* Sc₅IrIn₄ [P4/mmm, no. 123], +1% biaxial strain parallel to (001): MACE-MPA-0 (machine-learned potential) strain energy per atom 0.758 meV per atom, half-trace of the in-plane stress tensor (compression negative) 0.538 GPa
* Ge₂N₂O [Cmc2₁, no. 36], uniaxially strained by +1.5% along [100], zero transverse strain: PET-MAD-S 1.6 (machine-learned potential) strain energy per atom 1.689 meV per atom, longitudinal stress in uniaxial tension (+) or compression (−) 2.632 GPa
* Hg5SSeTe3 [R3m], +0.8% biaxial strain in the (0001) plane: PBEsol strain energy per atom 0.939 meV per atom, half-trace of the in-plane stress tensor (compression negative) 0.608 GPa
* HfSn₄S₄Se₆ [P3m1, no. 156], -1% biaxial strain parallel to (0001): LDA strain energy per atom 2.258 meV per atom, half-trace of the in-plane stress tensor (compression negative) -1.451 GPa